| compound | space group | functional | net magnetization [μB/atom] |
|---|---|---|---|
| Gd3CoAu | C2/m | PBE+U | 4.49 |
| B2CoFe | No. 26 | DFT (LDA) | 0.22 |